When a neutral S vacancy (site 5 of 7) in Mo4S7Se (space group Pm) (24-atom cell, from the pure elements) is calculated with PBE (remark: doubtful: it includes the strain energy of another functional's geometry), the formation energy is 3.0 eV.
When a neutral N vacancy in NaNCO (space group R3m) (52-atom cell, from the pure elements) is calculated with PBE, the formation energy is 3.4 eV.
When a neutral Ti monovacancy in MoSi2-type Ti2Zn (supercell of 27 atoms, under zinc-rich conditions) is calculated with PBE, the formation energy is 1.9 eV.
We ran PBEsol on a neutral Se monovacancy (site 2 of 4) in Pb2SnSe3 (space group P2/m, No. 10) (24-atom supercell, referenced to the pure elements) (remark: doubtful) and found that its formation energy is 2.1 eV.
When a neutral interstitial H atom in diamond cubic silicon (32-atom supercell, referenced to the pure elements) is calculated with PET-OMat-S (machine-learned potential), the formation energy is 1.4 eV.
We ran r²SCAN on neutral antisite Ge on the Si sublattice in Si4Ge3C (space group P-42m, No. 111) ((001) biaxial strain ε = -3%, 32-atom cell, relative to the pure elements) and found that its formation energy is 0.3 eV.
When neutral antisite Te on the Sb sublattice (site 2 of 5) in BiSb5Se3Te6 (space group P1, No. 1) (30-atom supercell, referenced to the pure elements) is calculated with PBE+D3(BJ), the formation energy is 0.9 eV.
When a neutral O monovacancy (site 2 of 4) in ordered Sn0.75Ge0.25O2 (space group P2/m, No. 10) (24-atom supercell, referenced to the pure elements) is calculated with LAK (remark: doubtful: it includes the strain energy of another functional's geometry), the formation energy is 4.9 eV.
When neutral antisite Zr on the W sublattice in WZrS3Se (space group P3m1, No. 156) (24-atom supercell, referenced to the pure elements) is calculated with PBE+D3(BJ), the formation energy is -1.5 eV.
When a neutral K monovacancy (10-fold site) in K4ZnP2 (space group R-3m, No. 166) ((0001) biaxial strain ε = +1%, 28-atom cell, relative to the pure elements) is calculated with PBE (remark: doubtful: it includes the strain energy of another functional's geometry), the formation energy is 1.6 eV.
We ran revPBE on neutral antisite Zn on the Mg sublattice (site 1 of 2) in MgZn2O3 (space group P3m1, No. 156) (36-atom supercell, referenced to the pure elements) (remark: doubtful: it includes the strain energy of another functional's geometry) and found that its formation energy is 2.2 eV.
When a neutral Cd self-interstitial in MgCd2PAs (space group P3m1, No. 156) (30-atom supercell, referenced to the pure elements) is calculated with PBEsol, the formation energy is 2.1 eV.